Calculations on YMgCo2Ni2 (Imm2) with r²SCAN yield a ΔEf of -0.19 eV atom⁻¹. With r²SCAN, we obtain for rubidium niobate (P-1) a ΔEf of -2.73 eV atom⁻¹. With r2SCAN+rVV10, we obtain for Zr5GeSb3 (P63/mcm) a ΔEf of -0.93 eV atom⁻¹. Calculations on Th2Cu2Sn (Cmmm) with r²SCAN yield a ΔEf of -0.39 eV atom⁻¹. With LDA, we obtain for AcTe (Fm-3m) a ΔEf of -1.53 eV atom⁻¹. Calculations on Tl2SnAs2Se6 (P-3) with vdW-DF3-opt2 yield a ΔEf of -0.26 eV atom⁻¹. Calculations on Ni5Zn2Si (I4/mmm) with r²SCAN yield a ΔEf of -0.31 eV atom⁻¹. With r²SCAN, we obtain for Ti2SnO6 (P42/mnm) a ΔEf of -2.80 eV atom⁻¹.